Computed values

GGA-PBEsol run on Be2Zn3CdTe6 (space group P1) finished: mh* (harmonic average over directions) = 0.240 m₀, Hill shear modulus = 26.00 GPa, aggregate Young's modulus Y (VRH) = 66.74 GPa, frequency of the highest optical mode at Γ in the computed cell = 454.0 cm^-1, excess enthalpy over a mechanical mixture of Cc BeCd2Te3 and Cc BeZn2Te3 = 4.860 meV/atom, Poisson's ratio (Voigt–Reuss–Hill average) = 0.284
MVS run on CsKTe (space group P4/nmm) finished: mh* (harmonic average over directions) = 1.723 m₀
TASK run on In2AlBAs4 (space group Amm2) (remark: doubtful: the gap is so narrow that the bands may be inverted) finished: mh* (harmonic average over directions) = 0.065 m₀
GGA-PBEsol run on Cs4CuBr3 (space group Cmmm) (remark: doubtful) finished: mh* (harmonic average over directions) = 1.915 m₀
GGA-PBEsol run on In2AlGaS2TeSe (space group Pm) finished: mh* (harmonic average over directions) = 0.577 m₀, Hill shear modulus = 19.51 GPa, aggregate Young's modulus Y (VRH) = 47.24 GPa, frequency of the highest optical mode at Γ in the computed cell = 420.8 cm^-1, excess enthalpy over a mechanical mixture of Pm In2Ga2S2TeSe and Pm In2Al2S2TeSe = -3.108 meV/atom, Poisson's ratio (Voigt–Reuss–Hill average) = 0.210
r²SCAN+D3(BJ)-ATM run on Ba2Ag5BiS6 (space group C2/m) finished: mh* (harmonic average over directions) = 1.183 m₀
OFR2 run on Cs3K2AgSb2 (space group R-3m) (remark: doubtful) finished: mh* (harmonic average over directions) = 1.236 m₀
mBJ run on ZrGe4SiN8 (space group R3m) finished: mh* (harmonic average over directions) = 0.770 m₀
r²SCAN run on AgMg2GaTe4 (space group I-42m) finished: mh* (harmonic average over directions) = 0.394 m₀
DFT-LDA run on CaSn2Se3 (space group P-3m1) (remark: doubtful: the gap is so narrow that the bands may be inverted) finished: mh* (harmonic average over directions) = 0.148 m₀
r²SCAN run on Zn3PCl3 (space group Pm) finished: mh* (harmonic average over directions) = 0.421 m₀
PBEsol+D3 run on Ca3Se2Te (space group P-3m1) finished: mh* (harmonic average over directions) = 0.381 m₀
r²SCAN+rVV10 run on Ga2TeSe (space group R3m) finished: mh* (harmonic average over directions) = 0.271 m₀
TASK run on CuSiBiS (space group R3m) finished: mh* (harmonic average over directions) = 0.217 m₀
r²SCAN+D3(BJ)-ATM run on Li2InAlSe2S2 (space group C2) finished: mh* (harmonic average over directions) = 1.297 m₀, excess enthalpy over a mechanical mixture of I-42m Li2InAlSe4 and I-42m Li2InAlS4 = 2.143 meV/atom
revTPSS run on Hf2SnPbO8 (space group C2) (remark: doubtful) finished: mh* (harmonic average over directions) = 2.586 m₀
r²SCAN+D4 run on InSbO3 (space group Pna2_1) finished: mh* (harmonic average over directions) = 1.454 m₀
GGA-PBEsol run on Li2CdI4 (space group P-42m) finished: mh* (harmonic average over directions) = 0.739 m₀, Hill shear modulus = 5.06 GPa, aggregate Young's modulus Y (VRH) = 13.31 GPa, C11 = 15.59 GPa, C12 = 8.38 GPa
optB88-vdW run on Cs2LiSb (space group F-43m) finished: mh* (harmonic average over directions) = 0.762 m₀
optB86b-vdW run on At2Cl (space group C2) (remark: doubtful) finished: mh* (harmonic average over directions) = 1.460 m₀
r²SCAN run on YInSe2 (space group R3m) finished: mh* (harmonic average over directions) = 0.255 m₀
GGA-PBEsol run on MgZn5Te6 (space group P3m1) finished: mh* (harmonic average over directions) = 0.248 m₀, Hill shear modulus = 20.28 GPa, aggregate Young's modulus Y (VRH) = 53.19 GPa, C11 = 76.45 GPa, C12 = 34.95 GPa
TM run on AlPS2Se2 (space group C2) (remark: doubtful) finished: mh* (harmonic average over directions) = 0.804 m₀
optPBE-vdW run on SrCu2Te2 (space group I4/mmm) finished: mh* (harmonic average over directions) = 0.473 m₀
GGA-PBEsol run on KYIn2I2Cl4 (space group P1) finished: mh* (harmonic average over directions) = 0.971 m₀, Hill shear modulus = 3.68 GPa, aggregate Young's modulus Y (VRH) = 9.71 GPa, frequency of the highest optical mode at Γ in the computed cell = 251.4 cm^-1, Poisson's ratio (Voigt–Reuss–Hill average) = 0.318, longitudinal acoustic velocity (polycrystalline average) = 1.978 km s⁻¹
HSE run on Al5As4Sb (space group I-4m2) (remark: doubtful) finished: mh* (harmonic average over directions) = 0.273 m₀
r²SCAN+rVV10 run on K3YLu2Te6 (space group C2/m) finished: mh* (harmonic average over directions) = 0.334 m₀, excess enthalpy over a mechanical mixture of R-3m KLuTe2 and R-3m KYTe2 = 0.735 meV/atom
mBJ run on Ga2BP3 (space group I-4m2), same cell size and shape as Al2BP3 finished: mh* (harmonic average over directions) = 0.303 m₀
r²SCAN run on YSc3In2N6 (space group P3m1) finished: mh* (harmonic average over directions) = 0.429 m₀
MS1 run on Na2HfSO6 (space group R-3) (remark: doubtful) finished: mh* (harmonic average over directions) = 2.119 m₀
r²SCAN run on Ga4PAs2Sb (space group I-4) finished: mh* (harmonic average over directions) = 0.134 m₀
r²SCAN run on La2S2Se (space group Immm) finished: mh* (harmonic average over directions) = 0.688 m₀